{"formula": "HfO2", "sg": "Pca21", "case": "Zr on Hf's site next to interstitial O, charge +1, spin 1/2, about C1 symmetry, nucleus: O with 3 Hf at 2.06 to 2.15 Å, 2.54 Å from the atom with the most spin", "xc": "PBEsol on HSE06 geometries", "remark": "this charge is never the stable one; the electron may be partly the host's own", "isotropic hyperfine interaction with the oxygen-17 nucleus [MHz]": -7.04, "axial component of the ¹⁷O hyperfine tensor, (A∥ − A_iso)/2 [MHz]": -8.20, "e²qQ/h for ¹⁷O [MHz]": 2.22, "N↑ − N↓ in the atom's Voronoi cell [electrons]": 0.051}